{"formula": "monolayer WSe2", "case": "recoil ejection of Se from the surface, kick 50° from the outward normal at a random open azimuth to the Se atom, which has 3 Se-W bonds to the surface and is outermost, 1.51 nm² cell at 0 K, one trajectory after a recoil of 7.022 eV", "xc": "r2SCAN molecular dynamics", "peak pull-back force F_max(Se) [eV/Å]": 2.75, "displacement of Se along the outward surface normal at the maximum restoring force [Å]": 0.48, "ejection angle from the surface normal as the Se clears the surface [°]": 27, "parallel kinetic energy E∥ of Se on clearing the surface [eV]": 0.08, "kinetic energy in the slab upon escape of the selenium atom [eV]": 0.83, "Δr_max of the slab atoms as the ejected Se comes clear [Å]": 0.31}